[DFT (PBEsol)] (100)-oriented InGa4As2Sb3 surface (I-4m2), 8.5 Å slab: ionization potential (IP) = 4.49 eV
[HSE06 hybrid DFT] Ca2MoN3 (P-1), (001) surface, 11.8 Å film: ionization potential (IP) = 4.73 eV